Formula & Space group & System & Functional & Remark & Result \\
\hline
rs-Al$_{0.67}$Sc$_{0.33}$N with 2.08 cation% B & - & stress-free, Al$_{31}$Sc$_{16}$BN$_{48}$ SQS supercell, one configuration & r²SCAN+rVV10 & this method missed its lab check & relative energy with respect to the wurtzite phase 111.9 meV per formula unit \\
gas-phase reaction Lu(OiPr)3 → Lu(OiPr)2 + OiPr & - & - & CCSD(T)//PBE0-D3(BJ) & not checked against measurements & BDE_298 455.4 kJ/mol \\
fluorinated α-Al$_{2}$O$_{3}$(0001) with 15.3 F/nm² & - & ligand transfer F* + HI → I* + HF, which hands I to a top Al atom (originally bonded to 3 O and 3 F), 1.37 nm² surface cell & r²SCAN+rVV10 & - & iodine-aluminum distance in the transition-state geometry, for the bond that forms 2.87 angstrom; hydrogen-fluorine distance in the transition-state geometry, for the bond that forms 0.96 angstrom; hydrogen-iodine distance in the transition-state geometry, for the bond that breaks 2.09 angstrom; F-Al interatomic distance at the saddle point, shorter of two bonds the reaction breaks 3.16 angstrom; F–Al distance at the saddle point, longer of two bonds broken by the reaction 3.31 angstrom; lower limit of the imaginary vibrational frequency at the transition state 132 cm^-1 \\
YNi$_{2}$Ge$_{2}$ & I4/mmm, #139 & DFT-r2SCAN optimised crystal structure & r²SCAN + Boltzmann transport with a constant relaxation time & this method missed its lab check on Hall coefficients for a constant mean free path & low-field ordinary Hall constant at 295 K for a field applied along the a direction (positive if hole-like) 2.09 ×10⁻¹⁰ m³/C; ordinary weak-field Hall coefficient at 295 K with the field along the c axis (negative for electron-like carriers) -1.20 ×10⁻¹⁰ m³/C; direction-averaged ordinary low-field Hall coefficient R$_{H}$ at 295 K (negative for electrons) 0.993 ×10⁻¹⁰ m³/C \\
AbA-CaC-AbA-BaB stacking polytype of 4-layer MoS$_{2}$ & - & atomic planes listed from the bottom, A/B/C for anions and a/b/c for cations & optB86b-vdW & not checked against measurements & average electrostatic potential at the atoms of layer 2 relative to those of layer 1 (layers numbered from the bottom) 65.5 mV; average electrostatic potential at the atoms of layer 3 relative to those of layer 2 (layers numbered from the bottom) -58.3 mV; average electrostatic potential at the atoms of layer 4 relative to those of layer 3 (layers numbered from the bottom) -9.2 mV \\
pristine (001) facet of C54-type TiSi$_{2}$ & - & I atom (bonded to Ti of the surface; one of 2 alike) of reacted SiH2I2 (split into SiH2 (on Si and Ti) and 2 × I (on Ti)), adsorbed at a surface density of 0.64 × 10¹⁴ per cm² & PBEsol ΔSCF on r²SCAN+rVV10 geometries & not checked against measurements; the thin slab distorts; the surface is metastable, as it has a lower form; other products may be lower & chemical shift of the iodine 3d5/2 binding energy relative to iodine bonded to silicon in SiH$_{2}$I$_{2}$ vapour, corrected by adding the work function of the adsorbate-free surface -3.76 eV \\
the reaction CH3OH* → CH2OH* + H* on Rh(111) precovered with 3.0 CH2CHCH2 per nm² & - & 1.01 nm² cell & harmonic transition-state theory on optB88-vdW//rev-vdW-DF2 & the same calculation in rev-vdW-DF2 missed its lab check on clean surfaces' barriers & log10 of the forward rate coefficient in s⁻¹ at 200 °C 4.1; log10 of the forward rate coefficient in s⁻¹ at 300 °C 5.4; log10 of the forward rate coefficient in s⁻¹ at 400 °C 6.3; log10 k$_{b}$ (s⁻¹ per site, unit coverages) at 300 °C 7.2 \\
gas-phase reaction W(SiMe3)Cl5 → WCl5 + SiMe3 & - & - & a collision-limit estimate on PBE0-D3(BJ) & not checked against measurements; spin-orbit coupling is treated only roughly & common logarithm of an upper bound on the high-pressure-limit rate constant in s⁻¹ at 200 °C 4.2; common logarithm of an upper bound on the high-pressure-limit rate constant in s⁻¹ at 300 °C 6.8; common logarithm of an upper bound on the high-pressure-limit rate constant in s⁻¹ at 400 °C 8.5 \\
a free-standing (001) film of 6 cation layers cut from tetragonal (P42/nmc) Hf0.5Zr0.5O2 & - & indexed on a 3.6 × 3.6 × 5.2 Å cell, Hf and Zr in alternate planes, with 3 H2O taken up on each face per 26 Å² cell & one-shot HSE06 on r²SCAN+rVV10 orbitals and geometries & not checked against measurements; the film left that phase as it relaxed, and what it became depends on the search & surface excess energy per unit area relative to the parent crystal and gaseous H$_{2}$O at 0 K, averaged over both sides -0.451 J m⁻²; energy with respect to the bulk monoclinic (P21/c) phase and isolated H$_{2}$O at 0 K 5.4 meV per cation \\
amorphous phase of In-Ga-Zn-O with 3:1:1 cation stoichiometry & - & H atom (neighbours In at 1.80 Å (which has 5 O), In at 1.97 Å (5 O), Zn at 2.13 Å (4 O); nearest O at 2.37 and 2.45 Å) at an O vacancy holding one H (charge +1; as H on metal; the missing O was bonded to 2 In and 1 Zn; nearest metals In at 1.8 Å, Zn at 1.9 Å, In at 2.1 Å, In at 3.3 Å and Zn at 3.4 Å) & LAK on r²SCAN geometries & such values missed their lab check, which had only other elements; a learned potential made the glass; includes a lasting rearrangement of the glass & quadrupolar coupling C_Q(²H) 0.055 MHz; asymmetry parameter of the nuclear quadrupole interaction 0.24 \\
Al$_{2}$SiO$_{5}$ (amorphous) & - & one N2 molecule, guest stationary in the most stable position of one cell, its centre 2.49 Å from the nearest atom of the empty glass, nearest guest–host pair N–O at 2.60 Å & r²SCAN+rVV10 & a learned potential made the glass; bonds of the glass change; counted from a lower form of the glass & total Bader charge of the molecule -0.07 e; separation of the bonded atoms in the molecule 1.114 angstrom; maximum displacement d$_{max}$ of any glass atom 0.66 angstrom; host strain energy 0.24 eV \\
4H-SiC & - & Zn$_{\mathrm{Si}}$, 4H polytype, charge -1, spin 1/2, on the hexagonal site of Si, about Cs symmetry, nucleus: Zn with 4 C at 2.00 to 2.17 Å, part of the defect, 2.17 Å from the atom with the most spin & HSE & the isotropic part lacks core polarization & ⁶⁷Zn principal hyperfine coupling constant (smallest in magnitude) -15.1 MHz; middle ⁶⁷Zn A-tensor principal value (ordered by magnitude) -46.5 MHz; ⁶⁷Zn principal hyperfine coupling constant (largest in magnitude) -49.2 MHz \\
gaseous Rh(acac)⁻ & - & anion of: (acetylacetonato)rhodium & ωB97M-V//ωB97X-D3(BJ) & a ground state's spin is unsure; spin-contaminated & 2S+1 (ground state) 2 \\
aqueous [Pd(NH3)2(OH)(H2O)]⁺ & - & square planar, singlet & ωB97M-V/SMD//B3LYP-D4 with no outer waters & - & lowest Wiberg bond order from Pd to ammonia 0.36; highest Wiberg bond order from Pd to ammonia 0.45; Pd–OH Wiberg bond index 0.46; Wiberg index of the palladium–water bond 0.24 \\
clean Si(001)-(2×1) under +1.5% biaxial strain & - & reaction P (adatom) + Si (top layer) → P (top layer) + Si (adatom) (an adatom's exchange into the top layer), 2.44 nm² surface cell & transition-state theory on HSE06-D3(BJ)//r²SCAN+rVV10 & not checked against measurements; a bare dimer is flat rather than buckled in some state; on this stretched face a flat dimer may be lower & log₁₀ of the first-order rate constant for barrier crossing at 400 °C, in s⁻¹ 6.0; log₁₀ of the first-order rate constant for barrier crossing at 600 °C, in s⁻¹ 7.6; log₁₀ of the first-order rate constant for barrier crossing at 800 °C, in s⁻¹ 8.6; log₁₀ of the first-order rate constant for barrier crossing at 1000 °C, in s⁻¹ 9.3 \\
the aqueous cleavage of the Si-N bond of Si(OSiH3)2(NH2)-NHSiH3 (a cluster model of silicon oxynitride) by acid hydrolysis with H3O⁺ & - & 3 further explicit waters, etchant at 1 mol/L, associative path & r²SCAN-D4/SMD//B3LYP-D4 & this method missed its lab check; the change with temperature is unreliable; ωB97M-V's Si-N barriers are far below those from measured etch rates & log₁₀(k$_{TST}$/s⁻¹) per bond (80 °C, [etchant] = 1 M) 7.4; log₁₀(k$_{TST}$/s⁻¹) per bond (160 °C, [etchant] = 1 M) 6.4 \\
SiO$_{2}$ on strained Si$_{0.75}$Ge$_{0.25}$(110) lattice-matched in plane to Si & - & Si atom (bonded to 4 O at 1.61 to 1.63 Å; 3.2 Å from the defect's centre; 2.4 Å into the amorphous SiO2 from the interface) at interstitial H (charge -1; at the interface) in a stack & r²SCAN ΔSCF on HSE06 geometries & atoms' shifts narrowly missed their lab check; one small model of the interface; the frozen core made Si's shifts 12% too large in test molecules; includes this model's interface dipole & Si 2p XPS peak shift towards higher binding energy from the mean peak position inside defect-free Si$_{0.75}$Ge$_{0.25}$ 3.16 eV \\
ClF$_{3}$ adsorbed on TiN(111) terminated by a complete O layer on the sites of the next N layer & - & coverage 1.08 per nm², reacted: split into FCl (unbound) and 2 × F (on Ti), 2 Cl-F bonds opened & rev-vdW-DF2 & not checked against measurements; an idealized termination; other products may be lower & E$_{ads}$ for reactive adsorption from the gas phase (negative if exothermic) -6.38 eV \\
clean Ru(0001) & - & tetrakis(dimethylamido)hafnium adsorbed on a full inhibitor layer of benzenethiol (bound by PhSH → C6H5* + S* + ½ H2; 1.9 per nm²), less one molecule per cell,, 1.57 nm² supercell & r²SCAN+rVV10 & not checked against measurements & E$_{ads}$ of the molecule (negative = bound) -1.79 eV \\
amorphous phase of In-Ga-Zn-O with 2:3:1 cation stoichiometry & - & In atom (bonded to 6 O at 2.07 to 2.53 Å), defect-free, melt-quenched sample 1 & HSE06 on r²SCAN geometries & such values missed their lab check, which had only other elements; a learned potential made the glass & ¹¹⁵In NQCC (C_Q) -193 MHz \\
wurtzite Al$_{0.83}$Sc$_{0.17}$N containing 2.08 at.% gadolinium relative to total cations & - & stress-free, Al$_{39}$Sc$_{8}$GdN$_{48}$ SQS supercell, one configuration & r²SCAN & the same calculation in r2SCAN+rVV10 missed its lab check & high-frequency relative permittivity ε$_{∞}$ perpendicular to c 4.67; ε$_{zz}$^∞ (z ∥ c) 4.85 \\
gaseous InBr3(PH3) & - & - & PBE0-D3(BJ) & - & In-Br bond distance, center to ligand 2.470 angstrom; In-P bond distance, center to ligand 2.710 angstrom; partial charge on the central In from IAO population analysis 0.68 e; net Bader charge on the In center 1.41 e \\
TS of the ligand exchange TaBr$_{5}$(g) + AlH$_{3}$(g) → TaHBr$_{4}$(g) + AlH$_{2}$Br(g) & - & singlet channel, step 2 out of 2 & ωB97X-D3(BJ) & - & aluminum–bromine distance for the bond that the reaction forms 2.39 angstrom; Mayer bond order (MBO) of the Al–Br bond created during the reaction 0.71 \\
Pt_2 cluster on the bare WC(0001) surface with W as the outermost layer & - & adsorbed without reacting with the surface & GGA-PBEsol & the same calculation in r2SCAN+rVV10 missed its lab check & energy of the heaped or upright form less the flat-lying form 4.05 eV \\
free-standing (110) film of 7 cation layers cut from zinc blende (F-43m) AlN & - & indices based on a 4.4 × 4.4 × 4.4 Å unit cell, bare surfaces & r²SCAN+rVV10 & not checked against measurements & mid-film cation–anion polar displacement (in-plane magnitude) 0.023 angstrom; magnitude of the out-of-plane cation–anion polar displacement at the film center 0.000 angstrom \\
gaseous SiCl2(NH3)⁻ & - & doublet, in loosely held pieces, anion of: amminedichlorosilicon & ωB97X-D3(BJ) & - & Si-Cl distance (min.) 2.212 angstrom; Si–N distance 3.762 angstrom \\
O vacancy at the 180° domain wall on (010) in polar orthorhombic (Pca2₁) Hf$_{0.5}$Zr$_{0.5}$O$_{2}$ & - & for a defect in the +2 charge state on the 3-fold oxygen site at (0.25, 0.75, 0.25) of the nonpolar parent cell, one per 53 Å² of wall, cation layers alternating along c, tetragonal distortion unreversed, polar layers in registry, wall advancing without O leaving its cation tetrahedron & r²SCAN on r²SCAN+rVV10 geometries & not checked against measurements & domain-wall motion barrier without the defect, for the same wall area 0.158 eV \\
the reaction cyclo[CH(SiH3)CHCHCHCH]* → (Cp)* + SiH3* on Co/Si-terminated CoSi2(110) & - & - & RPBE//rev-vdW-DF2 & not checked against measurements & ΔE$_{rxn}$ (species adsorbed separately) -0.53 eV \\
aqueous conversion of C5H9NO4 (singlet, protonated at amine N and carboxyl O) to C5H9NO4 (singlet, closed by a hydrogen bond from an acidic OH to another of its oxygens, protonated at amine N and carboxyl O) & - & ligand, in any protonation state: L-glutamate & PBE0-D3(BJ)/SMD//B3LYP-D4 with no outer waters & not checked against measurements & ΔG°(25 °C) -8.2 kJ/mol \\
neutral Ru atom interacting with a neutral Xe atom in vacuum & - & zero of energy at infinitely separated atoms, lowest electronic state obtained & scalar-relativistic MP2 & not checked against measurements; less sure, as one determinant describes the pair poorly & interaction energy at a separation of 0.7 Å 1097.3 eV \\
clean monoclinic HfO$_{2}$(-111) substrate after GeH$_{4}$ adsorption & - & molecular adsorption, coverage 0.76 nm⁻² & RPBE-D3//r²SCAN+rVV10 & not checked against measurements & adsorbate binding energy E$_{b}$ (more negative = stronger binding) -0.36 eV \\
c-ZrO$_{2}$ (110) slab in vacuum (Fm-3m, 8 cation layers) & - & unpassivated & r²SCAN+rVV10 & not checked against measurements; the film left that phase as it relaxed, and what it became depends on the search & ⟨q$_{Bader}$⟩ of cations in cation layer 1 (surface layer = 1, average of both faces) 2.61 e; ⟨q$_{Bader}$⟩ of cations in cation layer 2 (surface layer = 1, average of both faces) 2.66 e; ⟨q$_{Bader}$⟩ of cations in cation layer 3 (surface layer = 1, average of both faces) 2.67 e; ⟨q$_{Bader}$⟩ of cations in cation layer 4 (surface layer = 1, average of both faces) 2.69 e \\